Compound	Symmetry	Theory	Remark	Result
alpha-GeTe	-	r2SCAN+rVV10 and r2SCAN	signs depend on the cell's orientation	piezoelectric stress constant (e<sub>15</sub>) 2.71 C/m²; piezoelectric stress constant (e<sub>22</sub>) -0.72 C/m²; piezoelectric stress constant (e<sub>31</sub>) -0.21 C/m²; piezoelectric stress constant (e<sub>33</sub>) 1.74 C/m²
hexagonal F6K2Ti	P63mc, hexagonal	r2SCAN	signs depend on the cell's orientation	piezoelectric stress constant (e<sub>15</sub>) 0.04 C/m²; piezoelectric stress constant (e<sub>31</sub>) 0.15 C/m²; piezoelectric stress constant (e<sub>33</sub>) 0.25 C/m²
Na2S4O6·2H2O	C2	r2SCAN	signs depend on the cell's orientation	piezoelectric stress constant (e<sub>34</sub>) 0.12 C/m²; piezoelectric stress constant (e<sub>36</sub>) -0.09 C/m²
GePN3	P21	r2SCAN	signs depend on the cell's orientation	piezoelectric stress constant (e<sub>14</sub>) 0.06 C/m²; piezoelectric stress constant (e<sub>16</sub>) -0.04 C/m²; piezoelectric stress constant (e<sub>21</sub>) -0.17 C/m²; piezoelectric stress constant (e<sub>22</sub>) -0.05 C/m²; piezoelectric stress constant (e<sub>23</sub>) 0.28 C/m²; piezoelectric stress constant (e<sub>25</sub>) -0.04 C/m²
PdAgBaF<sub>6</sub>	P1	r2SCAN and HSE06	signs depend on the cell's orientation	piezoelectric stress constant (e<sub>31</sub>) -0.12 C/m²; piezoelectric stress constant (e<sub>32</sub>) 0.19 C/m²; piezoelectric stress constant (e<sub>33</sub>) -0.21 C/m²; piezoelectric stress constant (e<sub>34</sub>) 0.14 C/m²; piezoelectric stress constant (e<sub>35</sub>) 0.03 C/m²; piezoelectric stress constant (e<sub>36</sub>) -0.01 C/m²
Al<sub>2</sub>Ca<sub>4</sub>Si<sub>2</sub>O<sub>11</sub>	C2	r2SCAN	signs depend on the cell's orientation	piezoelectric stress constant (e<sub>34</sub>) -0.03 C/m²; piezoelectric stress constant (e<sub>36</sub>) -0.07 C/m²
chalcopyrite InLiTe<sub>2</sub>	-	r2SCAN+rVV10 and r2SCAN	signs depend on the cell's orientation	piezoelectric stress constant (e<sub>14</sub>) 0.06 C/m²; piezoelectric stress constant (e<sub>36</sub>) 0.07 C/m²
RhNbGe	F-43m	r2SCAN	signs depend on the cell's orientation	piezoelectric stress constant (e<sub>14</sub>) -0.12 C/m²
InB<sub>5</sub>O<sub>10</sub>H<sub>2</sub>	C2	r2SCAN	signs depend on the cell's orientation	piezoelectric stress constant (e<sub>14</sub>) -0.02 C/m²; piezoelectric stress constant (e<sub>16</sub>) -0.15 C/m²; piezoelectric stress constant (e<sub>21</sub>) -0.56 C/m²; piezoelectric stress constant (e<sub>22</sub>) -1.19 C/m²; piezoelectric stress constant (e<sub>23</sub>) -0.27 C/m²; piezoelectric stress constant (e<sub>25</sub>) -0.16 C/m²
Ta<sub>2</sub>BaN<sub>4</sub>	Cc	r2SCAN	signs depend on the cell's orientation	piezoelectric stress constant (e<sub>11</sub>) 0.44 C/m²; piezoelectric stress constant (e<sub>12</sub>) -0.67 C/m²; piezoelectric stress constant (e<sub>13</sub>) -0.18 C/m²; piezoelectric stress constant (e<sub>15</sub>) -0.14 C/m²; piezoelectric stress constant (e<sub>24</sub>) -0.30 C/m²; piezoelectric stress constant (e<sub>26</sub>) -0.69 C/m²
PdBaO<sub>3</sub>	P6<sub>3</sub>mc	r2SCAN	signs depend on the cell's orientation	piezoelectric stress constant (e<sub>15</sub>) 0.27 C/m²; piezoelectric stress constant (e<sub>31</sub>) 1.00 C/m²; piezoelectric stress constant (e<sub>33</sub>) 1.98 C/m²
AgBS2	R3c	r2SCAN	signs depend on the cell's orientation	piezoelectric stress constant (e<sub>15</sub>) 0.01 C/m²; piezoelectric stress constant (e<sub>22</sub>) 0.11 C/m²; piezoelectric stress constant (e<sub>31</sub>) -0.03 C/m²; piezoelectric stress constant (e<sub>33</sub>) 0.12 C/m²
Ti<sub>2</sub>Zn<sub>3</sub>O<sub>7</sub>	Cmc2<sub>1</sub>	r2SCAN	signs depend on the cell's orientation	piezoelectric stress constant (e<sub>15</sub>) 0.59 C/m²; piezoelectric stress constant (e<sub>24</sub>) 4.02 C/m²; piezoelectric stress constant (e<sub>31</sub>) 0.29 C/m²; piezoelectric stress constant (e<sub>32</sub>) 3.67 C/m²; piezoelectric stress constant (e<sub>33</sub>) 5.50 C/m²
NH<sub>4</sub>BePO<sub>4</sub>	Pna2<sub>1</sub>	r2SCAN	signs depend on the cell's orientation	piezoelectric stress constant (e<sub>15</sub>) 0.15 C/m²; piezoelectric stress constant (e<sub>24</sub>) 0.20 C/m²; piezoelectric stress constant (e<sub>31</sub>) 0.19 C/m²; piezoelectric stress constant (e<sub>32</sub>) 0.35 C/m²; piezoelectric stress constant (e<sub>33</sub>) 0.06 C/m²
WMoSe3S	P-6m2	r2SCAN+rVV10 and r2SCAN	signs depend on the cell's orientation	piezoelectric stress constant (e<sub>22</sub>) 0.09 C/m²
ZrAlSbO<sub>6</sub>	P4<sub>2</sub>nm	r2SCAN	signs depend on the cell's orientation	piezoelectric stress constant (e<sub>15</sub>) -0.43 C/m²; piezoelectric stress constant (e<sub>31</sub>) -0.23 C/m²; piezoelectric stress constant (e<sub>33</sub>) 0.12 C/m²
CoCuAs<sub>2</sub>O<sub>7</sub>	P1	r2SCAN+U and HSE06	signs depend on the cell's orientation	piezoelectric stress constant (e<sub>31</sub>) -0.19 C/m²; piezoelectric stress constant (e<sub>32</sub>) -0.12 C/m²; piezoelectric stress constant (e<sub>33</sub>) 0.00 C/m²; piezoelectric stress constant (e<sub>34</sub>) 0.19 C/m²; piezoelectric stress constant (e<sub>35</sub>) -0.16 C/m²; piezoelectric stress constant (e<sub>36</sub>) -0.16 C/m²
SnZrSe<sub>4</sub>	Imm2	r2SCAN+rVV10 and r2SCAN	signs depend on the cell's orientation	piezoelectric stress constant (e<sub>15</sub>) 0.05 C/m²; piezoelectric stress constant (e<sub>24</sub>) 0.03 C/m²; piezoelectric stress constant (e<sub>31</sub>) -0.15 C/m²; piezoelectric stress constant (e<sub>32</sub>) 0.31 C/m²; piezoelectric stress constant (e<sub>33</sub>) 0.56 C/m²
Y3BeCrS7	P63	r2SCAN and HSE06	signs depend on the cell's orientation	piezoelectric stress constant (e<sub>14</sub>) -0.02 C/m²; piezoelectric stress constant (e<sub>15</sub>) 0.23 C/m²; piezoelectric stress constant (e<sub>31</sub>) -0.11 C/m²; piezoelectric stress constant (e<sub>33</sub>) -0.75 C/m²
TaGaO<sub>4</sub>	Pnc2	r2SCAN	signs depend on the cell's orientation	piezoelectric stress constant (e<sub>15</sub>) -1.13 C/m²; piezoelectric stress constant (e<sub>24</sub>) 1.46 C/m²; piezoelectric stress constant (e<sub>31</sub>) -0.38 C/m²; piezoelectric stress constant (e<sub>32</sub>) 0.17 C/m²; piezoelectric stress constant (e<sub>33</sub>) -0.27 C/m²
beta-Bi<sub>2</sub>O<sub>3</sub>	-	r2SCAN	signs depend on the cell's orientation	piezoelectric stress constant (e<sub>14</sub>) -0.47 C/m²; piezoelectric stress constant (e<sub>36</sub>) -0.24 C/m²
SnZnSbP	Cc	r2SCAN+rVV10 and r2SCAN	signs depend on the cell's orientation	piezoelectric stress constant (e<sub>11</sub>) -0.10 C/m²; piezoelectric stress constant (e<sub>12</sub>) -0.04 C/m²; piezoelectric stress constant (e<sub>13</sub>) -0.04 C/m²; piezoelectric stress constant (e<sub>15</sub>) 0.07 C/m²; piezoelectric stress constant (e<sub>24</sub>) -0.06 C/m²; piezoelectric stress constant (e<sub>26</sub>) 0.03 C/m²
MoSeS	P-6m2	r2SCAN+rVV10 and r2SCAN	signs depend on the cell's orientation	piezoelectric stress constant (e<sub>22</sub>) 0.00 C/m²
MgCd3Te4	P-43m	r2SCAN+rVV10 and r2SCAN	signs depend on the cell's orientation	piezoelectric stress constant (e<sub>14</sub>) 0.11 C/m²
La6MgSn2S14	P3	r2SCAN	signs depend on the cell's orientation	piezoelectric stress constant (e<sub>11</sub>) 0.01 C/m²; piezoelectric stress constant (e<sub>14</sub>) 0.01 C/m²; piezoelectric stress constant (e<sub>15</sub>) 0.10 C/m²; piezoelectric stress constant (e<sub>22</sub>) -0.03 C/m²; piezoelectric stress constant (e<sub>31</sub>) 0.43 C/m²; piezoelectric stress constant (e<sub>33</sub>) -1.31 C/m²
Be<sub>5</sub>Pt	F-43m	r2SCAN	signs depend on the cell's orientation	piezoelectric stress constant (e<sub>14</sub>) 0.17 C/m²
Li<sub>6</sub>PS<sub>5</sub>I	Cc	r2SCAN	signs depend on the cell's orientation	piezoelectric stress constant (e<sub>31</sub>) 0.06 C/m²; piezoelectric stress constant (e<sub>32</sub>) 0.17 C/m²; piezoelectric stress constant (e<sub>33</sub>) -0.27 C/m²; piezoelectric stress constant (e<sub>35</sub>) -0.08 C/m²
Ga<sub>2</sub>SrTe<sub>4</sub>	I422	r2SCAN+rVV10 and r2SCAN	signs depend on the cell's orientation	piezoelectric stress constant (e<sub>14</sub>) -0.09 C/m²
InCd<sub>2</sub>AgS<sub>4</sub>	Cm	r2SCAN+rVV10 and r2SCAN	signs depend on the cell's orientation	piezoelectric stress constant (e<sub>31</sub>) 0.35 C/m²; piezoelectric stress constant (e<sub>32</sub>) -0.05 C/m²; piezoelectric stress constant (e<sub>33</sub>) -0.21 C/m²; piezoelectric stress constant (e<sub>35</sub>) 0.05 C/m²
WTaAgO<sub>6</sub>	R3	r2SCAN	signs depend on the cell's orientation	piezoelectric stress constant (e<sub>11</sub>) 0.13 C/m²; piezoelectric stress constant (e<sub>14</sub>) -1.50 C/m²; piezoelectric stress constant (e<sub>15</sub>) 6.44 C/m²; piezoelectric stress constant (e<sub>22</sub>) 5.53 C/m²; piezoelectric stress constant (e<sub>31</sub>) 1.66 C/m²; piezoelectric stress constant (e<sub>33</sub>) 2.73 C/m²
InZn<sub>2</sub>PN<sub>4</sub>	Pmn2<sub>1</sub>	r2SCAN	signs depend on the cell's orientation	piezoelectric stress constant (e<sub>15</sub>) -0.40 C/m²; piezoelectric stress constant (e<sub>24</sub>) -0.46 C/m²; piezoelectric stress constant (e<sub>31</sub>) -0.61 C/m²; piezoelectric stress constant (e<sub>32</sub>) -0.53 C/m²; piezoelectric stress constant (e<sub>33</sub>) 0.93 C/m²
Mn(IO3)2	P21	r2SCAN and HSE06	signs depend on the cell's orientation	piezoelectric stress constant (e<sub>34</sub>) 0.81 C/m²; piezoelectric stress constant (e<sub>36</sub>) -0.04 C/m²